DFT results

With LDA (VWN), we obtain for NiB (space group Cmcm) a density of states within about 0.4 eV of the Fermi level of 0.318 states/eV per atom.
With r2SCAN, we obtain for RuHfGe (space group Pnma) a density of states within about 0.4 eV of the Fermi level of 0.346 states/eV per atom.